We ran transition-state theory on HSE06-D3(BJ)//r²SCAN+rVV10 with a CCSD(T) cluster correction on the etch step (*Si)3Si• + CH3Cl(g) → (*Si)3SiCl + CH3(g) (the dangling bond taking Cl from CH3Cl) on Si(111), with one H on each top Si atom (1.15 nm² cell) (remark: this method missed its lab check on barriers; semilocal DFT tends to lower or remove radicals' barriers) and found that its log10 of the rate of crossing the barrier in s⁻¹ (from the gas at 1 Torr, per free site, 25 °C) is -2.3, its log10 of the rate of crossing the barrier in s⁻¹ (from the gas at 1 Torr, per free site, 250 °C) is 0.3, its log10 of the rate of crossing the barrier in s⁻¹ (from the gas at 1 Torr, per free site, 600 °C) is 1.9, its log10 of the rate constant of crossing the barrier in s⁻¹ (from the adsorbed state, 25 °C) is 3.8 and its log10 of the rate constant of crossing the barrier in s⁻¹ (from the adsorbed state, 250 °C) is 7.5.